[r2SCAN+rVV10] Tl2SnAs2Se6 in P-3: theoretical least direct gap with spin-orbit coupling = 1.03 eV
[r2SCAN+rVV10] K3NaTl2Cl6 in C2/m: theoretical least direct gap with spin-orbit coupling = 4.00 eV
[DFT (r2SCAN)] F3PS4Sn3 in R3, #146: theoretical least direct gap with spin-orbit coupling = 2.77 eV
[DFT (r2SCAN)] NaGaWO5 in C2/c: theoretical least direct gap with spin-orbit coupling = 2.83 eV
[r2SCAN+rVV10] CsPtRbSe2 in Imm2, #44: theoretical least direct gap with spin-orbit coupling = 1.80 eV
[r2SCAN+rVV10] S4SnSr2 in P21/m, #11: theoretical least direct gap with spin-orbit coupling = 2.55 eV
[r2SCAN+rVV10] HgPSeS2 in P-1: theoretical least direct gap with spin-orbit coupling = 2.12 eV
[DFT (r2SCAN)] AgCuLa2O2Te2 in P-4m2, #115: theoretical least direct gap with spin-orbit coupling = 1.75 eV
[r2SCAN+rVV10] HgI8Li6 in Fm-3m, #225: theoretical least direct gap with spin-orbit coupling = 1.21 eV
[r2SCAN+rVV10] In2Te3 in Cm, #8: theoretical least direct gap with spin-orbit coupling = 0.80 eV; vs experimental value: In2Te3 (F-43m): smallest direct gap 1.14 eV (298 K)
[r2SCAN+rVV10] Ba11GaSb9 in Iba2: theoretical least direct gap with spin-orbit coupling = 1.01 eV
[r2SCAN+rVV10] PtTeICl in P21/m: theoretical least direct gap with spin-orbit coupling = 0.78 eV